Computed values

Si(100)-(2×1) slab fully Cl-capped at the dimers, one Cl per dimer atom, etch step (*Ge)2(*GeCl)SiCl + Cl(g) → (*Ge)2SiCl2 + *GeCl• (Cl• breaking the Si-Ge dimer bond, from the Si side; Ge in place of three of the site's Si neighbours), in-plane supercell area: 1.18 nm2 / r2SCAN+rVV10 (remark: not checked against measurements; without the halogen atom's spin-orbit coupling) / pre-reaction adsorption energy, negative for a bound state -0.28 eV